Compound	Space group	Method	Result
GaCrWO6	P42nm	r²SCAN+U	root-mean-square displacement of Ga along one axis at 298 K 0.063 Å; root-mean-square displacement of Cr along one axis at 298 K 0.054 Å; root-mean-square displacement of W along one axis at 298 K 0.052 Å; root-mean-square displacement of O along one axis at 298 K 0.068 Å
orthorhombic BiCu3Se4	Pmn21	r2SCAN	root-mean-square displacement of Bi along one axis at 298 K 0.139 Å; root-mean-square displacement of Cu along one axis at 298 K 0.141 Å; root-mean-square displacement of Se along one axis at 298 K 0.138 Å
monoclinic Cu2CdSnSeS3	Cm	r2SCAN	root-mean-square displacement of Cu along one axis at 298 K 0.137 Å; root-mean-square displacement of Cd along one axis at 298 K 0.125 Å; root-mean-square displacement of Sn along one axis at 298 K 0.098 Å; root-mean-square displacement of Se along one axis at 298 K 0.105 Å; root-mean-square displacement of S along one axis at 298 K 0.105 Å
orthorhombic In2GeS4	Pnma	r2SCAN	root-mean-square displacement of In along one axis at 298 K 0.114 Å; root-mean-square displacement of Ge along one axis at 298 K 0.121 Å; root-mean-square displacement of S along one axis at 298 K 0.109 Å
hexagonal LaTiGe3	P63/mmc	r2SCAN	root-mean-square displacement of La along one axis at 298 K 0.079 Å; root-mean-square displacement of Ti along one axis at 298 K 0.067 Å; root-mean-square displacement of Ge along one axis at 298 K 0.077 Å
trigonal Bi4VTe7	P-3m1	r²SCAN+rVV10	root-mean-square displacement of Bi along one axis at 298 K 0.120 Å; root-mean-square displacement of V along one axis at 298 K 0.100 Å; root-mean-square displacement of Te along one axis at 298 K 0.107 Å
triclinic AgCr(PO4)2	P-1	r²SCAN+U	root-mean-square displacement of Ag along one axis at 298 K 0.108 Å; root-mean-square displacement of Cr along one axis at 298 K 0.068 Å; root-mean-square displacement of P along one axis at 298 K 0.070 Å; root-mean-square displacement of O along one axis at 298 K 0.094 Å
monoclinic PuH2CP2O6	C2/m	r2SCAN	root-mean-square displacement of Pu along one axis at 298 K 0.073 Å; root-mean-square displacement of H along one axis at 298 K 0.165 Å; root-mean-square displacement of C along one axis at 298 K 0.092 Å; root-mean-square displacement of P along one axis at 298 K 0.077 Å; root-mean-square displacement of O along one axis at 298 K 0.100 Å
trigonal SrAl2Si2	P-3m1	r2SCAN	root-mean-square displacement of Sr along one axis at 298 K 0.092 Å; root-mean-square displacement of Al along one axis at 298 K 0.089 Å; root-mean-square displacement of Si along one axis at 298 K 0.084 Å
monoclinic Cu2HgSnTe3S	Cm	r²SCAN+rVV10	root-mean-square displacement of Cu along one axis at 298 K 0.143 Å; root-mean-square displacement of Hg along one axis at 298 K 0.159 Å; root-mean-square displacement of Sn along one axis at 298 K 0.114 Å; root-mean-square displacement of Te along one axis at 298 K 0.117 Å; root-mean-square displacement of S along one axis at 298 K 0.117 Å
hexagonal Rb2ThF6	P-62m	r2SCAN	root-mean-square displacement of Rb along one axis at 298 K 0.124 Å; root-mean-square displacement of Th along one axis at 298 K 0.084 Å; root-mean-square displacement of F along one axis at 298 K 0.120 Å
hexagonal YCo3Ga2	P6/mmm	r2SCAN	root-mean-square displacement of Y along one axis at 298 K 0.086 Å; root-mean-square displacement of Co along one axis at 298 K 0.078 Å; root-mean-square displacement of Ga along one axis at 298 K 0.080 Å
C15 NbCr2	-	r2SCAN	root-mean-square displacement of Nb along one axis at 298 K 0.065 Å; root-mean-square displacement of Cr along one axis at 298 K 0.065 Å
monoclinic Sn3F8	P21/c	r²SCAN+rVV10	root-mean-square displacement of Sn along one axis at 298 K 0.112 Å; root-mean-square displacement of F along one axis at 298 K 0.139 Å
rhombohedral AlSiSe	R-3m	r²SCAN+rVV10	root-mean-square displacement of Al along one axis at 298 K 0.101 Å; root-mean-square displacement of Si along one axis at 298 K 0.093 Å; root-mean-square displacement of Se along one axis at 298 K 0.099 Å
hexagonal CaAl2O4	P63	r2SCAN	root-mean-square displacement of Ca along one axis at 298 K 0.096 Å; root-mean-square displacement of Al along one axis at 298 K 0.074 Å; root-mean-square displacement of O along one axis at 298 K 0.097 Å
orthorhombic YF3	Pnma	r2SCAN	root-mean-square displacement of Y along one axis at 298 K 0.066 Å; root-mean-square displacement of F along one axis at 298 K 0.091 Å
trigonal CsK2Yb(PO4)2	P-3m1	r2SCAN	root-mean-square displacement of Cs along one axis at 298 K 0.126 Å; root-mean-square displacement of K along one axis at 298 K 0.130 Å; root-mean-square displacement of Yb along one axis at 298 K 0.076 Å; root-mean-square displacement of P along one axis at 298 K 0.076 Å; root-mean-square displacement of O along one axis at 298 K 0.128 Å
wurtzite AlSb	P63mc	r²SCAN+rVV10	root-mean-square displacement of Al along one axis at 298 K 0.105 Å; root-mean-square displacement of Sb along one axis at 298 K 0.098 Å
orthorhombic Ba4MnGa2S6F4	Cmce	r2SCAN	root-mean-square displacement of Ba along one axis at 298 K 0.098 Å; root-mean-square displacement of Mn along one axis at 298 K 0.116 Å; root-mean-square displacement of Ga along one axis at 298 K 0.094 Å; root-mean-square displacement of S along one axis at 298 K 0.106 Å; root-mean-square displacement of F along one axis at 298 K 0.113 Å
Si5O(PO4)6	R-3	r2SCAN	root-mean-square displacement of Si along one axis at 298 K 0.061 Å; root-mean-square displacement of P along one axis at 298 K 0.058 Å; root-mean-square displacement of O along one axis at 298 K 0.082 Å
Y2ZnS4	Pnma	r2SCAN	root-mean-square displacement of Y along one axis at 298 K 0.096 Å; root-mean-square displacement of Zn along one axis at 298 K 0.112 Å; root-mean-square displacement of S along one axis at 298 K 0.098 Å
orthorhombic BaNiF5	P212121	r²SCAN+U	root-mean-square displacement of Ba along one axis at 298 K 0.096 Å; root-mean-square displacement of Ni along one axis at 298 K 0.084 Å; root-mean-square displacement of F along one axis at 298 K 0.114 Å
monoclinic Ag2HgGeTe3Se	Cm	r²SCAN+rVV10	root-mean-square displacement of Ag along one axis at 298 K 0.214 Å; root-mean-square displacement of Hg along one axis at 298 K 0.211 Å; root-mean-square displacement of Ge along one axis at 298 K 0.130 Å; root-mean-square displacement of Te along one axis at 298 K 0.157 Å; root-mean-square displacement of Se along one axis at 298 K 0.150 Å
monoclinic CaNb2O3(PO4)2	C2/c	r2SCAN	root-mean-square displacement of Ca along one axis at 298 K 0.091 Å; root-mean-square displacement of Nb along one axis at 298 K 0.067 Å; root-mean-square displacement of P along one axis at 298 K 0.067 Å; root-mean-square displacement of O along one axis at 298 K 0.097 Å
CaHf4(PO4)6	R-3	r2SCAN	root-mean-square displacement of Ca along one axis at 298 K 0.120 Å; root-mean-square displacement of Hf along one axis at 298 K 0.066 Å; root-mean-square displacement of P along one axis at 298 K 0.073 Å; root-mean-square displacement of O along one axis at 298 K 0.116 Å
trigonal Sr3SeS2	P-3m1	r²SCAN+rVV10	root-mean-square displacement of Sr along one axis at 298 K 0.092 Å; root-mean-square displacement of Se along one axis at 298 K 0.092 Å; root-mean-square displacement of S along one axis at 298 K 0.094 Å
SrB2O4	Pbcn	r2SCAN	root-mean-square displacement of Sr along one axis at 298 K 0.085 Å; root-mean-square displacement of B along one axis at 298 K 0.092 Å; root-mean-square displacement of O along one axis at 298 K 0.110 Å
monoclinic KBiGeS4	P21/c	r²SCAN+rVV10	root-mean-square displacement of K along one axis at 298 K 0.170 Å; root-mean-square displacement of Bi along one axis at 298 K 0.128 Å; root-mean-square displacement of Ge along one axis at 298 K 0.111 Å; root-mean-square displacement of S along one axis at 298 K 0.132 Å
orthorhombic RbDy2CuSe4	Cmcm	r²SCAN+rVV10	root-mean-square displacement of Rb along one axis at 298 K 0.121 Å; root-mean-square displacement of Dy along one axis at 298 K 0.092 Å; root-mean-square displacement of Cu along one axis at 298 K 0.119 Å; root-mean-square displacement of Se along one axis at 298 K 0.096 Å
monoclinic Tb3ONSe2	C2/m	r2SCAN	root-mean-square displacement of Tb along one axis at 298 K 0.072 Å; root-mean-square displacement of O along one axis at 298 K 0.078 Å; root-mean-square displacement of N along one axis at 298 K 0.078 Å; root-mean-square displacement of Se along one axis at 298 K 0.090 Å
orthorhombic Bi2Al4O9	Pbam	r2SCAN	root-mean-square displacement of Bi along one axis at 298 K 0.069 Å; root-mean-square displacement of Al along one axis at 298 K 0.062 Å; root-mean-square displacement of O along one axis at 298 K 0.078 Å